[PBEsol] Cu2In3 (space group C2/m): unit-cell parameter a = 5.598 Å, b = 3.208 Å, lattice parameter c = 10.70 Å, mass density = 8.267 g/cm3, avg. NN distance rNN = 2.711 Å, angle β between the conventional lattice vectors a and c = 99.77 deg
[PBEsol] MnFePdNi (space group P4mm): unit-cell parameter a = 2.670 Å, lattice parameter c = 7.002 Å, mass density = 9.177 g/cm3, avg. NN distance rNN = 2.522 Å, minimum first-shell coordination distance d_min of Ni = 2.471 Å, distance from nickel to the furthest atom in its first coordination sphere = 2.670 Å
[PBE] MgCd2Te3 (space group P63mc): unit-cell parameter a = 4.655 Å, lattice parameter c = 22.82 Å, mass density = 4.901 g/cm3, avg. NN distance rNN = 2.844 Å
[r2SCAN] Zr2Ir (space group I4/mcm), -0.5% biaxial strain in the (001) plane: unit-cell parameter a = 6.471 Å, lattice parameter c = 5.808 Å, mass density = 10.23 g/cm3, avg. NN distance rNN = 2.798 Å, minimum first-shell coordination distance d_min of Zr = 2.798 Å, distance from zirconium to the furthest atom in its first coordination sphere = 3.673 Å [observed: unstrained Zr2Ir (I4/mcm): a = 6.512, c = 5.673 Å]